Formula & Space group & System & Theory & Remark & ⁹¹Zr isotropic hyperfine coupling constant [MHz] \\
\hline
monoclinic ZrO2 & P21/c & carbon-for-oxygen substitution complexed with an yttrium-for-zirconium substitution, charge +2, spin 1/2, on the O site with 3 Zr at a mean 2.09 Å, about C1 symmetry, nucleus: Zr with 6 O at 2.04 to 2.32 Å and 1 C at 2.54 Å, 2.54 Å from the atom with the most spin & DD-PBE0 on HSE06 geometries & the isotropic part is numerically unsure by about 3 MHz; the isotropic part lacks core polarization & -41.3 \\